Calculated properties

Within r²SCAN, an In atom (bonded to 5 O; 3.55 Å from the defect) at an O vacancy (charge +2; the missing O was bonded to 4 In; nearest metals In at 2.1 Å, In at 2.2 Å, In at 2.4 Å, In at 2.6 Å and In at 3.5 Å) in amorphous In-Ga oxide (In:Ga = 3:1) (remark: not checked against measurements; a learned potential made the glass; the structure isn't a minimum in HSE06; without the cell's charged background, about 0.2 eV higher per unit of positive charge; with the core hole its sign may differ) is found to have an initial-state In 1s core-level binding energy shift relative to the In average in the defect-free film of 0.23 eV and an initial-state In 1s core-level binding energy shift relative to the same atom in the defect-free structure of -0.15 eV.
Within r²SCAN, an In atom (with a share of the trapped electrons; neighbours O at 2.11, 2.13, 2.15, 2.56 and 2.64 Å; nearest metal Ga at 2.71 Å; 1.66 Å from the defect) at an O vacancy (charge 0; the missing O was bonded to 1 In and 2 Ga; nearest metals Ga at 1.6 Å, In at 1.7 Å, Ga at 1.9 Å, Ga at 3.0 Å and Ga at 3.4 Å) in amorphous In-Ga oxide (In:Ga = 1:2) (remark: not checked against measurements; a learned potential made the glass; with the core hole its sign may differ) is found to have an initial-state In 1s core-level binding energy shift relative to the In average in the defect-free film of 0.52 eV and an initial-state In 1s core-level binding energy shift relative to the same atom in the defect-free structure of 0.23 eV.
An In atom (bonded to 6 O; 2.73 Å from the defect) at interstitial H (charge -1; as a hydroxyl; nearest metals In at 2.4 Å, In at 2.7 Å, In at 2.7 Å, In at 3.3 Å and In at 3.4 Å) in amorphous In-Zn-O with In:Zn = 2:1 was studied in r²SCAN (remark: not checked against measurements; a learned potential made the glass; it may ionize in a larger cell; metals trap two of the electrons, and in HSE06 such forms are almost never as stable as charge +1; without the cell's charged background, about 0.2 eV higher per unit of positive charge; with the core hole its sign may differ), where its initial-state In 1s core-level binding energy shift relative to the In average in the defect-free film equals 0.02 eV and its initial-state In 1s core-level binding energy shift relative to the same atom in the defect-free structure equals 0.24 eV.
An In atom (neighbours O at 2.18, 2.18, 2.19 and 2.22 Å; H at 1.89 and 2.10 Å; nearest metal Zn at 3.00 Å; 1.89 Å from the defect) at an O vacancy holding two H (charge 0; as two H on metals; the missing O was bonded to 3 In and 1 Zn; nearest metals In at 2.0 Å, Zn at 2.1 Å, In at 2.2 Å, In at 2.3 Å and Zn at 3.6 Å) in amorphous In-Ga-Zn oxide (In:Ga:Zn = 2:1:2) was studied in r²SCAN (remark: not checked against measurements; a learned potential made the glass; with the core hole its sign may differ), where its initial-state In 1s core-level binding energy shift relative to the In average in the defect-free film equals 0.45 eV and its initial-state In 1s core-level binding energy shift relative to the same atom in the defect-free structure equals 0.22 eV.
An In atom (bonded to 5 O and 1 H; to 5 O without the defect; 2.29 Å from the defect) at an O vacancy holding one H (charge -1; as H on metal; the missing O was bonded to 2 In and 1 Ga; nearest metals Zn at 1.6 Å, Ga at 1.7 Å, In at 2.3 Å, In at 2.5 Å and In at 3.7 Å) in amorphous phase of In-Ga-Zn-O with 1:2:1 cation stoichiometry was studied in r²SCAN (remark: not checked against measurements; a learned potential made the glass; metals trap two of the electrons, and in HSE06 such forms are almost never as stable as charge +1; without the cell's charged background, about 0.2 eV higher per unit of positive charge; with the core hole its sign may differ), where its initial-state In 1s core-level binding energy shift relative to the In average in the defect-free film equals 0.02 eV and its initial-state In 1s core-level binding energy shift relative to the same atom in the defect-free structure equals 0.18 eV.
Within r²SCAN, an In atom (bonded to 5 O; 2.83 Å from the defect) at an O vacancy (charge +2; the missing O was bonded to 1 In and 3 Zn; nearest metals Zn at 2.2 Å, In at 2.2 Å, Zn at 2.3 Å, Zn at 2.3 Å and In at 2.8 Å) in amorphous phase of In-Ga-Zn-O with 5:1:3 cation stoichiometry (remark: not checked against measurements; a learned potential made the glass; without the cell's charged background, about 0.2 eV higher per unit of positive charge; with the core hole its sign may differ) is found to have an initial-state In 1s core-level binding energy shift relative to the In average in the defect-free film of -0.09 eV and an initial-state In 1s core-level binding energy shift relative to the same atom in the defect-free structure of 0.22 eV.
Within r²SCAN, an In atom (bonded to 5 O; to 6 O without the defect; 3.86 Å from the defect) at an O vacancy holding one H (charge -1; as H on metal; the missing O was bonded to 4 In; nearest metals In at 2.1 Å, In at 2.1 Å, In at 2.5 Å, In at 2.6 Å and In at 2.8 Å) in amorphous phase of In-Ga-Zn-O with 3:1:1 cation stoichiometry (remark: not checked against measurements; a learned potential made the glass; it may ionize in a larger cell; metals trap two of the electrons, and in HSE06 such forms are almost never as stable as charge +1; without the cell's charged background, about 0.2 eV higher per unit of positive charge; with the core hole its sign may differ) is found to have an initial-state In 1s core-level binding energy shift relative to the In average in the defect-free film of -0.13 eV and an initial-state In 1s core-level binding energy shift relative to the same atom in the defect-free structure of -0.30 eV.
Within r²SCAN, an In atom (bonded to 5 O and 1 H; to 6 O without the defect; 2.08 Å from the defect) at an O vacancy holding one H (charge +1; as H on metal; the missing O was bonded to 2 In and 2 Zn; nearest metals Zn at 2.0 Å, In at 2.1 Å, Zn at 2.1 Å, In at 2.5 Å and Zn at 2.9 Å) in amorphous In-Zn-O with In:Zn = 1:2 (remark: not checked against measurements; a learned potential made the glass; without the cell's charged background, about 0.2 eV higher per unit of positive charge; with the core hole its sign may differ) is found to have an initial-state In 1s core-level binding energy shift relative to the In average in the defect-free film of 0.09 eV and an initial-state In 1s core-level binding energy shift relative to the same atom in the defect-free structure of 0.28 eV.
Within r²SCAN, an In atom (bonded to 6 O; 2.66 Å from the defect) at interstitial H (charge -1; as a hydroxyl; nearest metals Ga at 2.5 Å, In at 2.7 Å, Ga at 2.7 Å, Ga at 2.9 Å and Ga at 2.9 Å) in amorphous In-Ga oxide (In:Ga = 1:5) (remark: not checked against measurements; a learned potential made the glass; metals trap two of the electrons, and in HSE06 such forms are almost never as stable as charge +1; without the cell's charged background, about 0.2 eV higher per unit of positive charge; with the core hole its sign may differ) is found to have an initial-state In 1s core-level binding energy shift relative to the In average in the defect-free film of -0.09 eV and an initial-state In 1s core-level binding energy shift relative to the same atom in the defect-free structure of 0.01 eV.
Within r²SCAN, an In atom (bonded to 5 O; to 6 O without the defect; 2.42 Å from the defect) at an O vacancy (charge 0; the missing O was bonded to 3 In and 1 Ga; nearest metals Ga at 1.5 Å, In at 2.0 Å, In at 2.4 Å, In at 2.5 Å and Ga at 3.5 Å) in amorphous In-Ga-O with In:Ga = 1:1 (remark: not checked against measurements; a learned potential made the glass; with the core hole its sign may differ) is found to have an initial-state In 1s core-level binding energy shift relative to the In average in the defect-free film of -0.16 eV and an initial-state In 1s core-level binding energy shift relative to the same atom in the defect-free structure of 0.24 eV.
An In atom (bonded to 5 O; 3.42 Å from the defect) at interstitial H (charge -1; as H on metal; nearest metals Ga at 1.6 Å, In at 2.5 Å, In at 2.8 Å, In at 3.0 Å and Ga at 3.2 Å) in amorphous In-Ga oxide (In:Ga = 2:1) was studied in r²SCAN (remark: not checked against measurements; a learned potential made the glass; usually not the lowest form at this charge; without the cell's charged background, about 0.2 eV higher per unit of positive charge; with the core hole its sign may differ), where its initial-state In 1s core-level binding energy shift relative to the In average in the defect-free film equals 0.05 eV and its initial-state In 1s core-level binding energy shift relative to the same atom in the defect-free structure equals 0.00 eV.
An In atom (neighbours O at 2.11, 2.15 and 2.26 Å; H at 1.84 and 1.87 Å; nearest metal In at 3.18 Å; 1.74 Å from the defect) at an O vacancy holding two H (charge 0; as two H on metals; the missing O was bonded to 3 In and 1 Zn; nearest metals In at 1.7 Å, Zn at 2.3 Å, In at 2.4 Å, In at 2.7 Å and In at 3.6 Å) in amorphous In-Zn-O with In:Zn = 1:3 was studied in r²SCAN (remark: not checked against measurements; a learned potential made the glass; with the core hole its sign may differ), where its initial-state In 1s core-level binding energy shift relative to the In average in the defect-free film equals 0.35 eV and its initial-state In 1s core-level binding energy shift relative to the same atom in the defect-free structure equals 0.37 eV.
An In atom (bonded to 5 O; 3.05 Å from the defect) at interstitial H (charge -1; as a hydroxyl; nearest metals Zn at 2.4 Å, In at 2.4 Å, Zn at 2.4 Å, In at 2.5 Å and Zn at 2.9 Å) in amorphous phase of In-Ga-Zn-O with 5:1:6 cation stoichiometry was studied in r²SCAN (remark: not checked against measurements; a learned potential made the glass; the structure isn't a minimum in HSE06; it may ionize in a larger cell; metals trap two of the electrons, and in HSE06 such forms are almost never as stable as charge +1; without the cell's charged background, about 0.2 eV higher per unit of positive charge; with the core hole its sign may differ), where its initial-state In 1s core-level binding energy shift relative to the In average in the defect-free film equals 0.34 eV and its initial-state In 1s core-level binding energy shift relative to the same atom in the defect-free structure equals 0.17 eV.
An In atom (bonded to 4 O; to 5 O without the defect; 2.41 Å from the defect) at an O vacancy with one H 2.0 Å away (charge -1; as H on metal; the missing O was bonded to 3 In and 1 Ga; the metals nearest to the vacant site are Ga at 1.8 Å, In at 1.8 Å, In at 2.2 Å, In at 2.4 Å and Ga at 3.8 Å) in amorphous In-Ga-Zn oxide (In:Ga:Zn = 3:2:1) was studied in r²SCAN (remark: not checked against measurements; a learned potential made the glass; it may ionize in a larger cell; metals trap two of the electrons, and in HSE06 such forms are almost never as stable as charge +1; without the cell's charged background, about 0.2 eV higher per unit of positive charge; with the core hole its sign may differ), where its initial-state In 1s core-level binding energy shift relative to the In average in the defect-free film equals 0.41 eV and its initial-state In 1s core-level binding energy shift relative to the same atom in the defect-free structure equals 0.07 eV.
Within r²SCAN, an In atom (bonded to 5 O; to 6 O without the defect; 2.62 Å from the defect) at an O vacancy holding two H (charge +2; as one H on metal and a hydroxyl; the missing O was bonded to 4 In; nearest metals In at 2.0 Å, In at 2.3 Å, In at 2.4 Å, In at 2.9 Å and In at 4.0 Å) in amorphous-phase In₂O₃ (remark: not checked against measurements; a learned potential made the glass; without the cell's charged background, about 0.2 eV higher per unit of positive charge; with the core hole its sign may differ) is found to have an initial-state In 1s core-level binding energy shift relative to the In average in the defect-free film of 0.34 eV and an initial-state In 1s core-level binding energy shift relative to the same atom in the defect-free structure of 0.37 eV.
Within r²SCAN, an In atom (neighbours O at 2.11, 2.21, 2.22 and 2.23 Å; H at 1.80 Å; nearest metal In at 3.29 Å; 1.8 Å from the defect) at interstitial H (charge -1; as H on metal; nearest metals In at 1.8 Å, In at 3.1 Å, In at 3.4 Å, In at 3.5 Å and In at 3.5 Å) in amorphous phase of In-Ga-Zn-O with 4:1:1 cation stoichiometry (remark: not checked against measurements; a learned potential made the glass; usually not the lowest form at this charge; without the cell's charged background, about 0.2 eV higher per unit of positive charge; with the core hole its sign may differ) is found to have an initial-state In 1s core-level binding energy shift relative to the In average in the defect-free film of -0.13 eV and an initial-state In 1s core-level binding energy shift relative to the same atom in the defect-free structure of -0.37 eV.
An In atom (bonded to 6 O; 3.72 Å from the defect) at interstitial H (charge -1; as a hydroxyl; nearest metals Zn at 2.5 Å, Zn at 2.6 Å, Zn at 2.6 Å, Ga at 2.7 Å and In at 2.7 Å) in amorphous In-Ga-Zn oxide (In:Ga:Zn = 2:1:3) was studied in r²SCAN (remark: not checked against measurements; a learned potential made the glass; it may ionize in a larger cell; metals trap two of the electrons, and in HSE06 such forms are almost never as stable as charge +1; without the cell's charged background, about 0.2 eV higher per unit of positive charge; with the core hole its sign may differ), where its initial-state In 1s core-level binding energy shift relative to the In average in the defect-free film equals 0.41 eV and its initial-state In 1s core-level binding energy shift relative to the same atom in the defect-free structure equals 0.11 eV.